According to r²SCAN+rVV10, the reaction O-ZnMe* + O3 → O-Zn(OOOMe)* (oxidant's insertion; following O-H* + ZnMe2 → O-ZnMe* + CH4; the grafted Zn is bonded to one O of the surface) on hydroxylated α-cristobalite SiO$_2$(101) with 4.9 single silanols per nm² (1.63 nm² simulation cell) (remark: not checked against measurements; a spin crossing wasn't calculated; its electronic state is in doubt; one determinant describes ozone poorly; the surface has already gained unpaired spins) has an activation energy from the adsorbed state of 0.17 eV and an overall activation energy, largest rise from any state to a later one of 0.17 eV.